InSb, under biaxial strain of +0.8% in the (110) plane / DFT-LDA / strain energy: 1.047 meV per atom / avg. in-plane stress (+ = tension): 0.685 GPa
TiZrSrBaO6 (No. 216), uniaxial [001] strain of +4.5%, laterally clamped / r2SCAN meta-GGA / strain energy: 23.22 meV per atom / axial stress under uniaxial loading (tensile positive): 11.66 GPa
Al6Ni5 (No. 71), (001)-plane biaxial strain: +2%, cell clamped out of plane / PET-OMat-S (machine-learned potential) / strain energy: 10.25 meV per atom / avg. in-plane stress (+ = tension): 6.101 GPa
Al2In3P2Sb3 (No. 160), +2.4% uniaxial strain parallel to [1-100] / SOGGA / strain energy: 3.183 meV per atom / axial stress under uniaxial loading (tensile positive): 1.641 GPa